individual Si atom on the (111) surface of Ir by r2SCAN+rVV10 (remark: not checked against measurements) → adsorption energy referenced to the isolated gas-phase atom (negative if bound) -6.069 eV
amorphous SiO2 with 4.1 OH per 100 Å² of surface, reaction O-H* + MoOF4 → O-MoF4(OH)*, 1.45 nm² cell by ωB97M-V//r2SCAN+rVV10 (remark: not checked against measurements; one patch of a glass that a learned potential made; the slab has a lower form) → ΔE, separated reactants → adsorbed products -0.07 eV
w-aluminium nitride, point defect H_i, charge -1, no free-carrier scattering, 1e20 defects/cm³ by r2SCAN + T-matrix and Boltzmann transport (remark: this method missed its lab check on dopants that give free carriers; the defect's scattering is probably a little low) → mode-averaged phonon-defect scattering rate at 2 THz with only the interatomic force constants (IFCs) perturbed 0.15 ns⁻¹, mode-averaged phonon-defect scattering rate at 3 THz with only the interatomic force constants (IFCs) perturbed 0.73 ns⁻¹, mode-averaged phonon-defect scattering rate at 4 THz with only the interatomic force constants (IFCs) perturbed 2.1 ns⁻¹, mode-averaged phonon-defect scattering rate at 6 THz with only the interatomic force constants (IFCs) perturbed 8.9 ns⁻¹, mode-averaged phonon-defect scattering rate at 8 THz with only the interatomic force constants (IFCs) perturbed 42 ns⁻¹, mode-averaged phonon-defect scattering rate at 12 THz with only the interatomic force constants (IFCs) perturbed 35 ns⁻¹
low-density amorphous structure of InGaZnO4 at 4.75 grams per cubic centimetre, Ga atom (bonded to 4 O; to 5 O without the defect; 3.73 Å from the defect) at interstitial H (charge +1; as a hydroxyl; nearest metals Ga at 2.5 Å, In at 2.8 Å, In at 2.9 Å, In at 3.0 Å and In at 3.0 Å) by HSE06 on r2SCAN geometries (remark: such values missed their lab check; a learned potential made the glass; includes a lasting rearrangement of the glass) → ⁷¹Ga C_Q -14.7 MHz
isolated Be⁰–Pt⁰ atom pair, lowest electronic state found, spin-unrestricted by scalar-relativistic ωB97M-V (remark: unlike r2SCAN's) → net number of unpaired electrons at 0.2 Å 0.00, net number of unpaired electrons at 0.25 Å 0.00
loss of one H from SiH2OC(CH3)(CHC(CH3)(O))* to form SiHOC(CH3)(CHC(CH3)(O))* and H* on Si-terminated NiSi2(111) by optB88-vdW//rev-vdW-DF2 (remark: not checked against measurements) → energy change of the surface reaction, each species adsorbed on its own -0.09 eV
Ti(cyclo[CCHCHCHCHCH])(C6H6) adsorbed on Al-terminated γ-TiAl(110) by rev-vdW-DF2 → minimum adsorbate–surface Ti–Al distance 2.79 angstrom, nearest-neighbor distance from adsorbate Ti to surface Ti 2.85 angstrom, minimum adsorbate–surface C–Al distance 2.07 angstrom, maximum Ti–C bond distance in the adsorbate 2.48 angstrom, maximum C–C bond distance in the adsorbate 1.45 angstrom
zincblende Zn0.67Mg0.33O with 8.33% Y and 4.17% charge-compensating vacancies on the cation sublattice, stress-free, one quasi-random Zn26Mg16Y4O48 cell by DFT (LDA) (remark: not checked against measurements) → unit-cell parameter a 4.527 angstrom
F-transfer step from adsorbed Al(CH3)F2 to the Ru(0001) surface, Al(CH3)F2* → Al(CH3)F* + F* by RPBE//rev-vdW-DF2 → energy barrier for the surface reaction from the adsorbed initial state 0.97 eV, transition-state energy relative to the gas-phase reactant 0.38 eV
amorphous In2O3, O atom (of a hydroxyl; neighbours In at 2.23 Å (which has 6 O), In at 2.32 Å (6 O), In at 2.33 Å (6 O); H at 0.970 Å; 0.97 Å from the defect) at interstitial H (charge +1; as a hydroxyl; nearest metals In at 2.5 Å, In at 2.6 Å, In at 2.7 Å, In at 2.8 Å and In at 3.0 Å), 1 eV broadening, energy scale calibrated to ZnO's measured peak by r2SCAN with a full core hole (remark: not checked against measurements; a learned potential made the glass) → X-ray absorption cross-section σ at O K-edge peak 1 of 3 1.46 Mb, oxygen K-edge photoabsorption cross section at peak 2 of 3 0.97 Mb, σ_abs at the 3rd of 3 O K-edge peaks 0.35 Mb
gaseous SnH3Cl, name: chlorotrihydridotin by binary-encounter-Bethe (BEB) theory on Hartree-Fock orbitals with an ωB97M-V threshold (remark: not checked against measurements) → 12 eV total electron ionisation (EI) cross-section 0.236 Å², 15 eV total electron ionisation (EI) cross-section 1.45 Å², 20 eV total electron ionisation (EI) cross-section 3.71 Å², 30 eV total electron ionisation (EI) cross-section 6.52 Å², 50 eV total electron ionisation (EI) cross-section 8.32 Å², 70 eV total electron ionisation (EI) cross-section 8.41 Å²
gas-phase reaction [Sn(OH)4]2 → 2 Sn(OH)4 by ωB97M(2)//PBE0-D3(BJ) (remark: not checked against measurements) → enthalpy of dissociation at 298 K 125.2 kJ mol⁻¹